With PET-OMat-S (machine-learned potential), we obtain for trigonal AcRuCoO₆ (actinium ruthenium cobalt oxide) [No. 163] a bulk elastic modulus of 128 GPa.